crystal & space group & system & theory & remark & result \\
\hline
gas-phase reaction Ti(iBu)Cl3 → TiCl3 + iBu & - & - & CCSD(T)//PBE0-D3(BJ) & - & bond-breaking enthalpy at 298 K 224.2 kJ/mol \\
reaction Ti(N(CH3)2)2Cp(NH)* → Ti(HN(CH3)2)(N(CH3)2)CpN* on N/Ti-terminated TiN(100) & - & - & r²SCAN+rVV10//rev-vdW-DF2 & the same calculation in rev-vdW-DF2 missed its lab check; a much lower path may exist & forward activation barrier from the adsorbed reactant 2.31 eV \\
gaseous BHEt2⁺ & - & doublet, cation of: diethylborane & ωB97X-D3(BJ) & - & ZPE correction 3.786 eV \\
Zr5Pd9P7 & Amm2 & r2SCAN structure, axes a < c < b & r²SCAN + spin-orbit coupling & - & Sharvin conductance per unit area through the (111) plane 0.145 ×10¹⁵ S/m² \\